First-principles data

Task: estimate the DFT (r2SCAN) result for Hf6MnOs5 (Immm).
Answer: bulk modulus 225 GPa

Q: What does r2SCAN+rVV10 give for RbZr₂OTe₂ (P3̄m1, No. 164)?
A: The bulk modulus is 63 GPa.